Relaxed structures from a DFT study of S on Zn's site at the perfect screw dislocation in ZnS (F-43m)

They can include metastable forms and reference structures, such as a clean host or a free molecule. Learned potentials proposed many of the starting structures, and made any amorphous part.

The defect in the dipole's cell (S289Zn287, charge +2, net moment 0.9 μB), relaxed in r2SCAN:
576
Lattice="20.1315 -18.6379 1.9058 19.5898 18.6379 -1.9058 0 0 15.2456" pbc="T T T"
S 13.926 12.034 -0.792
Zn 13.935 9.692 -0.748
Zn 27.165 9.762 -0.702
S 18.36 8.9 -0.574
S 24.968 8.972 -0.566
Zn 16.135 12.776 -0.563
S 22.766 5.839 -0.469
Zn 18.356 6.57 -0.508
Zn 24.952 6.646 -0.547
Zn 20.554 9.696 -0.518
S 20.554 12.026 -0.463
Zn 22.746 12.826 -0.464
S 16.106 15.108 -0.414
Zn 22.763 3.511 -0.321
S 22.716 15.155 -0.276
Zn 18.301 15.893 -0.275
S 1.92 -0.394 0.08
Zn 27.239 0.403 0.12
Zn 37.222 0.354 0.055
Zn 4.093 0.423 0.167
Zn 25.143 -2.69 0.349
S 31.159 0.886 0.334
Zn 11.922 -2.746 0.399
S 8.492 -0.35 0.382
S 4.046 2.745 0.421
S 29.587 -3.423 0.569
Zn 6.233 3.534 0.608
Zn 32.9 3.543 0.617
S 6.23 5.861 0.664
Zn 29.623 -5.772 0.766
S 32.736 5.837 0.791
Zn 8.436 6.607 0.89
Zn 10.628 9.722 0.937
Zn 9.79 -5.76 1.123
Zn 31.756 -2.711 1.083
S 10.664 2.677 1.069
S 30.627 2.789 1.106
S 12.851 5.782 1.122
Zn 10.648 0.351 1.161
Zn 28.245 6.658 1.151
S 15.05 8.891 1.165
S 28.273 8.975 1.184
S 7.585 -6.546 1.307
S 9.809 -3.43 1.348
Zn 12.868 3.445 1.284
Zn 15.051 6.558 1.272
Zn 17.249 9.669 1.318
Zn 23.855 9.736 1.349
S 17.248 12.001 1.34
S 19.466 5.804 1.41
S 26.06 5.872 1.356
Zn 21.656 6.605 1.432
S 21.662 8.935 1.388
S 23.859 12.066 1.428
Zn 19.442 12.79 1.445
S 17.282 2.675 1.478
Zn 26.038 3.552 1.484
Zn 5.309 -2.668 1.594
S 15.131 -0.463 1.59
S 23.867 2.732 1.595
Zn 19.47 3.475 1.558
S 19.417 15.12 1.611
Zn 17.312 0.346 1.702
Zn 21.603 15.926 1.65
S 21.717 -0.4 1.835
S 31.759 -0.384 1.855
S 38.346 -0.422 1.937
Zn 23.892 0.402 1.865
S 28.387 -0.293 1.99
Zn 34 0.336 1.961
Zn 0.81 0.386 1.994
S 19.648 -3.521 2.088
Zn 15.25 -2.769 2.088
Zn 21.832 -2.723 2.126
S 5.2 -0.362 2.053
S 17.577 -15.963 2.318
Zn 19.772 -15.163 2.284
Zn 19.696 -5.847 2.302
S 13.08 -3.562 2.311
S 26.268 -3.473 2.285
Zn 7.363 0.448 2.289
S 19.749 -12.832 2.413
Zn 21.945 -12.037 2.432
S 21.934 -9.705 2.427
Zn 17.528 -8.964 2.445
S 17.507 -6.638 2.353
S 24.115 -6.587 2.378
Zn 28.425 -2.56 2.383
Zn 15.367 -12.058 2.517
Zn 24.131 -8.918 2.499
Zn 26.313 -5.802 2.491
S 33.87 2.649 2.498
S 7.347 2.763 2.523
S 15.328 -9.739 2.575
Zn 13.099 -5.876 2.552
S 28.56 -9.694 2.685
S 30.745 -6.572 2.704
Zn 31.607 6.582 2.743
S 9.544 5.81 2.824
Zn 10.893 -8.912 2.874
Zn 9.546 3.475 2.93
S 11.734 8.911 2.867
S 10.895 -6.582 2.985
Zn 32.944 -5.815 2.993
S 32.928 -3.449 3.028
S 29.392 5.794 2.989
Zn 11.746 6.575 3.001
Zn 13.941 9.66 3.048
S 13.941 11.994 2.988
Zn 27.161 9.761 3.108
Zn 6.467 -5.781 3.239
S 11.817 -0.525 3.218
S 13.972 2.647 3.222
Zn 29.222 3.49 3.166
S 16.159 5.777 3.198
S 18.355 8.901 3.233
S 24.965 8.971 3.246
Zn 16.14 12.759 3.242
S 22.763 5.838 3.345
Zn 18.353 6.57 3.301
Zn 24.948 6.643 3.269
Zn 20.55 9.697 3.292
S 20.55 12.028 3.347
Zn 22.743 12.827 3.347
Zn 35.149 -2.76 3.408
Zn 8.602 -2.622 3.399
Zn 13.987 0.307 3.446
S 27.088 2.73 3.416
Zn 16.165 3.444 3.357
S 16.134 15.087 3.388
S 6.432 -3.447 3.458
S 20.579 2.704 3.484
Zn 22.762 3.51 3.489
S 22.714 15.156 3.535
Zn 18.321 15.887 3.532
S 18.431 -0.428 3.642
Zn 20.612 0.377 3.716
Zn 27.103 0.381 3.706
S 24.951 -0.397 3.816
S 35.102 -0.446 3.826
S 1.928 -0.392 3.873
Zn 37.286 0.361 3.878
S 16.359 -3.552 4.013
Zn 18.537 -2.748 3.972
Zn 4.1 0.424 3.971
S 22.94 -3.503 4.062
Zn 25.128 -2.716 4.144
S 20.879 -15.929 4.177
Zn 23.068 -15.127 4.236
S 20.801 -6.618 4.22
Zn 11.92 -2.749 4.21
S 8.492 -0.352 4.192
S 4.045 2.744 4.231
Zn 16.486 -15.187 4.263
S 23.053 -12.798 4.341
Zn 18.645 -12.068 4.329
S 18.627 -9.738 4.349
Zn 20.823 -8.948 4.327
Zn 16.395 -5.875 4.256
Zn 22.994 -5.831 4.263
S 16.444 -12.858 4.409
S 25.244 -9.681 4.42
S 14.205 -6.659 4.447
S 27.435 -6.577 4.423
S 29.629 -3.441 4.368
Zn 6.232 3.529 4.418
Zn 25.249 -12.013 4.462
Zn 14.21 -8.984 4.497
Zn 32.77 3.455 4.47
S 6.226 5.856 4.476
Zn 27.448 -8.915 4.566
Zn 29.631 -5.784 4.575
S 32.711 5.78 4.612
S 11.997 -9.73 4.747
Zn 8.432 6.595 4.702
Zn 10.622 9.689 4.748
Zn 9.788 -5.763 4.935
S 10.663 2.674 4.88
S 12.85 5.776 4.934
Zn 28.266 6.624 4.933
Zn 31.821 -2.817 4.976
Zn 10.648 0.348 4.973
S 30.494 2.804 4.951
S 15.047 8.881 4.978
S 28.278 8.95 4.977
S 7.583 -6.548 5.119
Zn 12.868 3.44 5.095
Zn 15.051 6.55 5.083
Zn 17.246 9.661 5.131
S 9.807 -3.432 5.161
S 19.462 5.805 5.222
S 26.068 5.866 5.165
Zn 21.653 6.607 5.245
S 21.658 8.936 5.2
Zn 23.851 9.737 5.16
S 17.246 11.991 5.153
S 23.855 12.067 5.24
Zn 30.193 0.607 5.294
S 17.279 2.676 5.29
Zn 26.021 3.548 5.323
Zn 19.44 12.786 5.259
Zn 5.308 -2.668 5.405
S 15.128 -0.464 5.402
S 23.856 2.732 5.418
Zn 19.468 3.476 5.37
S 19.421 15.115 5.428
Zn 17.308 0.347 5.514
Zn 21.605 15.925 5.465
S 21.713 -0.402 5.655
S 28.224 -0.379 5.719
S 38.404 -0.429 5.743
Zn 23.884 0.409 5.695
S 31.976 -0.621 5.752
Zn 34.073 0.349 5.795
Zn 0.852 0.391 5.802
S 19.645 -3.524 5.9
Zn 15.248 -2.77 5.9
Zn 21.828 -2.726 5.94
S 5.2 -0.362 5.862
S 17.585 -15.961 6.143
Zn 19.778 -15.158 6.101
Zn 19.691 -5.852 6.113
S 13.078 -3.565 6.123
S 26.272 -3.476 6.093
Zn 7.364 0.446 6.099
S 19.749 -12.83 6.228
Zn 21.945 -12.036 6.245
S 21.933 -9.705 6.239
S 17.502 -6.646 6.164
S 24.113 -6.588 6.189
Zn 28.474 -2.712 6.205
Zn 15.335 -12.085 6.334
Zn 17.517 -8.975 6.257
Zn 24.13 -8.921 6.31
Zn 26.311 -5.813 6.299
S 33.854 2.639 6.325
S 7.347 2.761 6.334
S 15.317 -9.759 6.387
Zn 13.097 -5.879 6.364
S 28.551 -9.709 6.496
S 30.747 -6.614 6.513
S 9.542 5.804 6.636
Zn 31.605 6.591 6.556
Zn 10.892 -8.918 6.685
Zn 9.546 3.47 6.742
S 11.732 8.898 6.683
S 10.894 -6.588 6.794
Zn 32.98 -5.964 6.818
S 33.016 -3.658 6.848
S 29.379 5.879 6.835
Zn 11.744 6.564 6.814
S 13.955 11.944 6.844
Zn 29.318 3.58 6.908
Zn 13.947 9.622 6.882
Zn 27.168 9.749 6.907
S 11.816 -0.526 7.03
S 13.972 2.647 7.036
S 16.156 5.778 7.015
S 18.352 8.9 7.049
Zn 6.464 -5.781 7.051
Zn 18.352 6.569 7.116
Zn 24.955 6.645 7.077
S 24.968 8.97 7.053
Zn 20.548 9.696 7.107
Zn 16.145 12.739 7.063
Zn 35.173 -2.798 7.217
Zn 8.598 -2.623 7.212
S 27.162 2.768 7.225
Zn 16.165 3.445 7.172
S 22.766 5.841 7.155
S 20.546 12.027 7.163
Zn 22.739 12.826 7.162
S 16.144 15.065 7.213
S 6.428 -3.447 7.272
Zn 13.986 0.307 7.259
S 20.575 2.706 7.298
Zn 22.755 3.516 7.31
S 22.709 15.156 7.354
Zn 18.323 15.88 7.351
S 18.428 -0.427 7.455
Zn 20.605 0.379 7.531
S 35.207 -0.482 7.615
S 25.002 -0.381 7.625
Zn 27.141 0.461 7.589
S 1.942 -0.393 7.692
Zn 37.353 0.355 7.683
S 16.358 -3.552 7.824
Zn 18.536 -2.747 7.784
Zn 4.111 0.425 7.786
S 22.952 -3.494 7.872
S 20.888 -15.927 7.99
Zn 23.074 -15.124 8.048
S 20.803 -6.615 8.031
Zn 11.919 -2.749 8.021
Zn 25.142 -2.71 7.96
S 8.488 -0.352 8.006
S 4.052 2.745 8.042
Zn 16.47 -15.19 8.082
Zn 18.638 -12.069 8.141
Zn 20.82 -8.946 8.138
Zn 16.396 -5.875 8.067
Zn 22.995 -5.825 8.074
S 16.437 -12.862 8.222
S 23.053 -12.796 8.153
S 18.624 -9.739 8.16
S 25.24 -9.684 8.232
S 27.428 -6.587 8.233
S 29.627 -3.479 8.185
Zn 6.237 3.532 8.229
Zn 25.249 -12.015 8.274
Zn 14.213 -8.982 8.309
S 14.207 -6.658 8.258
Zn 32.751 3.451 8.303
S 6.229 5.858 8.287
Zn 27.444 -8.924 8.377
Zn 29.632 -5.827 8.382
S 32.706 5.78 8.425
Zn 8.435 6.597 8.513
S 12.002 -9.72 8.559
Zn 10.624 9.692 8.56
Zn 9.787 -5.764 8.744
Zn 31.859 -2.921 8.697
S 10.662 2.673 8.693
S 32.042 -0.609 8.786
Zn 10.646 0.347 8.785
S 30.478 2.821 8.788
S 12.849 5.776 8.75
Zn 28.256 6.659 8.768
S 15.048 8.877 8.815
S 28.273 8.979 8.798
S 7.584 -6.555 8.924
Zn 12.867 3.44 8.909
Zn 15.051 6.547 8.906
S 9.807 -3.433 8.971
S 19.466 5.806 9.035
S 26.066 5.872 8.979
S 21.662 8.936 9.011
Zn 17.247 9.659 8.951
Zn 23.857 9.733 8.972
S 17.244 11.989 8.982
S 17.281 2.677 9.105
Zn 26.042 3.554 9.13
Zn 21.658 6.606 9.059
S 23.859 12.064 9.05
Zn 19.437 12.786 9.077
Zn 5.303 -2.668 9.221
S 15.13 -0.462 9.216
Zn 30.235 0.613 9.165
S 23.872 2.735 9.224
Zn 19.47 3.477 9.188
Zn 17.311 0.348 9.33
S 19.411 15.114 9.255
Zn 21.596 15.925 9.284
S 21.723 -0.4 9.46
Zn 34.06 0.314 9.546
Zn 23.893 0.412 9.5
S 28.264 -0.372 9.552
S 38.424 -0.436 9.569
Zn 0.865 0.39 9.621
S 19.649 -3.523 9.71
Zn 15.25 -2.768 9.712
S 5.197 -0.361 9.683
Zn 21.832 -2.724 9.75
Zn 19.779 -15.157 9.912
Zn 19.692 -5.85 9.925
S 13.08 -3.561 9.934
S 26.278 -3.472 9.903
Zn 7.361 0.447 9.915
S 17.59 -15.969 9.95
S 19.748 -12.829 10.038
S 17.503 -6.646 9.976
S 24.113 -6.585 9.999
Zn 28.484 -2.722 10.031
Zn 15.33 -12.088 10.148
Zn 21.944 -12.035 10.057
S 21.932 -9.704 10.05
Zn 17.517 -8.975 10.069
Zn 24.129 -8.919 10.122
Zn 26.312 -5.812 10.111
S 33.843 2.607 10.134
S 7.348 2.764 10.148
S 15.318 -9.761 10.2
Zn 13.099 -5.875 10.175
S 28.553 -9.706 10.308
S 30.745 -6.609 10.329
S 9.544 5.81 10.449
Zn 31.598 6.598 10.363
Zn 10.893 -8.91 10.496
S 11.732 8.913 10.499
S 10.896 -6.58 10.605
Zn 32.968 -5.921 10.626
S 32.981 -3.603 10.644
Zn 9.547 3.475 10.554
Zn 11.746 6.577 10.628
Zn 29.31 3.589 10.736
S 29.374 5.891 10.657
Zn 13.938 9.665 10.699
Zn 27.166 9.761 10.728
S 13.93 11.998 10.669
S 11.815 -0.523 10.842
S 13.971 2.649 10.848
S 16.159 5.777 10.832
Zn 6.468 -5.785 10.857
Zn 18.354 6.57 10.928
Zn 24.96 6.64 10.897
S 18.357 8.9 10.865
S 24.97 8.968 10.868
Zn 20.552 9.696 10.918
Zn 16.133 12.758 10.88
Zn 35.159 -2.792 11.013
Zn 8.599 -2.621 11.022
S 27.157 2.765 11.039
Zn 16.164 3.445 10.985
S 22.771 5.838 10.969
S 20.551 12.026 10.976
Zn 22.744 12.826 10.972
S 16.106 15.086 11.037
S 6.43 -3.449 11.081
Zn 13.985 0.308 11.071
S 20.59 2.706 11.11
Zn 22.776 3.511 11.125
S 22.713 15.155 11.164
Zn 18.294 15.884 11.168
S 18.44 -0.425 11.266
Zn 20.622 0.38 11.345
S 35.17 -0.482 11.399
S 24.995 -0.383 11.428
Zn 27.134 0.46 11.42
S 1.929 -0.393 11.523
Zn 37.321 0.346 11.482
S 16.363 -3.549 11.635
Zn 18.541 -2.745 11.596
Zn 4.099 0.424 11.606
S 22.951 -3.495 11.681
S 20.897 -15.927 11.796
S 20.803 -6.616 11.842
Zn 11.921 -2.746 11.833
Zn 25.14 -2.71 11.772
S 8.488 -0.351 11.819
Zn 16.456 -15.207 11.885
Zn 23.081 -15.121 11.858
Zn 20.819 -8.947 11.95
Zn 16.399 -5.873 11.878
Zn 22.995 -5.826 11.886
S 4.05 2.746 11.856
S 16.433 -12.874 12.031
S 23.057 -12.794 11.963
Zn 18.633 -12.074 11.951
S 18.624 -9.742 11.971
S 25.243 -9.68 12.043
S 27.431 -6.579 12.044
S 29.624 -3.459 11.998
Zn 6.236 3.535 12.042
Zn 25.252 -12.011 12.085
Zn 14.213 -8.978 12.119
S 14.209 -6.654 12.069
Zn 32.724 3.451 12.102
S 6.231 5.862 12.099
Zn 27.447 -8.916 12.188
Zn 29.632 -5.803 12.194
S 32.706 5.784 12.227
Zn 8.437 6.607 12.325
S 12.002 -9.713 12.37
S 31.99 -0.474 12.352
Zn 10.626 9.719 12.374
Zn 31.834 -2.752 12.472
S 10.663 2.677 12.505
Zn 9.789 -5.759 12.555
Zn 10.646 0.351 12.597
S 30.465 2.81 12.605
S 12.851 5.783 12.561
Zn 28.258 6.664 12.588
S 15.047 8.895 12.621
S 28.274 8.984 12.615
S 7.585 -6.546 12.738
Zn 12.867 3.446 12.72
Zn 15.05 6.561 12.715
S 9.809 -3.429 12.782
S 19.467 5.804 12.845
S 26.074 5.863 12.798
S 21.665 8.935 12.822
Zn 17.249 9.667 12.761
Zn 23.857 9.736 12.782
S 17.245 11.998 12.789
S 17.283 2.676 12.913
Zn 21.657 6.606 12.867
S 23.862 12.066 12.861
Zn 19.44 12.788 12.886
Zn 5.306 -2.668 13.03
S 15.131 -0.462 13.024
S 23.89 2.733 13.043
Zn 19.471 3.476 12.993
Zn 26.069 3.538 12.969
Zn 17.312 0.347 13.136
Zn 30.208 0.576 13.109
S 19.409 15.117 13.058
Zn 21.596 15.924 13.091
S 21.741 -0.396 13.275
Zn 33.934 0.329 13.307
Zn 23.924 0.407 13.33
S 28.2 -0.374 13.368
S 38.362 -0.432 13.399
Zn 0.818 0.385 13.442
S 19.653 -3.52 13.521
Zn 15.251 -2.767 13.522
S 5.197 -0.362 13.495
Zn 21.838 -2.72 13.564
S 17.601 -15.972 13.744
Zn 19.787 -15.158 13.714
Zn 19.695 -5.848 13.737
S 13.081 -3.559 13.745
S 26.261 -3.476 13.717
Zn 7.361 0.449 13.726
S 19.752 -12.829 13.846
S 17.506 -6.644 13.787
S 24.112 -6.587 13.811
Zn 28.455 -2.697 13.826
Zn 21.947 -12.034 13.866
S 21.934 -9.704 13.861
Zn 17.519 -8.973 13.88
Zn 24.131 -8.919 13.934
Zn 26.309 -5.81 13.923
S 33.891 2.651 13.903
Zn 15.331 -12.087 13.953
S 15.32 -9.759 14.009
Zn 13.1 -5.872 13.985
S 7.348 2.766 13.959
S 28.558 -9.695 14.119
S 30.739 -6.577 14.145
Zn 31.613 6.611 14.161
Zn 10.893 -8.904 14.306
S 9.546 5.816 14.259
S 11.734 8.925 14.306
S 10.896 -6.575 14.417
Zn 32.938 -5.821 14.439
Zn 9.547 3.48 14.365
Zn 11.747 6.586 14.437
S 32.911 -3.472 14.47
Zn 29.322 3.611 14.497
S 29.391 5.902 14.48
S 16.161 5.777 14.636
Zn 6.469 -5.781 14.672
S 11.818 -0.523 14.653
S 13.973 2.649 14.657
Zn 35.118 -2.758 14.837
Zn 8.602 -2.62 14.833
Zn 16.166 3.445 14.793
S 6.433 -3.447 14.892
Zn 13.988 0.308 14.881
S 20.581 2.705 14.916
S 27.205 2.743 14.87
S 18.434 -0.426 15.073
Zn 20.615 0.378 15.146
S 35.018 -0.438 15.221
S 25.035 -0.368 15.257
S 16.362 -3.548 15.445
Zn 18.541 -2.746 15.405
S 22.955 -3.49 15.495
S 20.884 -15.929 15.611
Zn 16.493 -15.185 15.669
Zn 23.071 -15.125 15.67
S 20.807 -6.611 15.654
Zn 16.4 -5.871 15.688
Zn 23 -5.82 15.699
S 16.449 -12.855 15.836
S 23.055 -12.796 15.774
Zn 18.648 -12.064 15.759
S 18.63 -9.734 15.782
Zn 20.826 -8.942 15.761
Zn 25.251 -12.011 15.897
S 25.246 -9.679 15.854
Zn 14.218 -8.973 15.927
S 14.21 -6.65 15.879
S 27.432 -6.572 15.857
Zn 27.449 -8.91 16
S 12.005 -9.704 16.179
